Simulation summary

PBE gives $\mathrm{Bi_{Hf}}$ (site 2 of 3) in HfTaCN (P1) (1-in-6 replacement) a density of states within about 0.4 eV of the Fermi level of 0.281 states/eV per atom. PBE gives a neutral H interstitial in Ta2Si (I4/mcm) (24-atom cell, Si-rich) (remark: doubtful: it includes the strain energy of another functional's geometry) a formation energy of 0.0 eV. LDA predicts that Sn$_3$PbSe$_4$ (Pm$\bar{3}$m) has a volume of 26 Å³/atom. r2SCAN+rVV10 predicts that $\mathrm{C_{N}}$ (site 5 of 5) in ordered Sc$_{0.2}$In$_{0.6}$Al$_{0.2}$N (R3m) (1-in-15 replacement) has a net spin moment of the cell of 1 μB and a largest spin moment on one atom of 0.370 μB. rev-vdW-DF2 predicts that neutral $\mathrm{Sn_{Ge}}$ in Sn$_4$C$_3$Ge (R3m) (32-atom supercell, referenced to the pure elements) (remark: doubtful: it includes the strain energy of another functional's geometry) has a formation energy of 0.9 eV. PBE predicts that neutral $\mathrm{V_{N}}$ (site 5 of 7) in W$_6$MoN$_7$ (Cm) (42-atom supercell, referenced to the pure elements) has a formation energy of -0.5 eV. PET-OMAD-S (machine-learned potential) gives the (11$\bar{2}$0) surface plane of Ti$_2$Sn (P6$_3$/mmc) (thickness t = 9.4 Å) a surface energy of 1.5 J/m2. PBEsol predicts that $\mathrm{Y_{Mg}}$ (site 1 of 3) in ordered Mg$_{0.375}$Zn$_{0.625}$O (P3m1) (1-in-9 replacement) has a calculated gap between filled and empty levels of 0.000 eV.